bare, unpassivated (100) MgO, F atom (in FN; bonded to N, and to Mg of the surface) of reacted NF3 (split into FN (on Mg and O) and 2 × F (on Mg)), coverage 0.71 per nm² by r2SCAN+rVV10 (remark: other products may be lower) => bond length F-N 1.57 Å, bond length F-Mg (to the surface) 2.06 Å, height above the adsorbate-free surface's top heavy atom 2.0 Å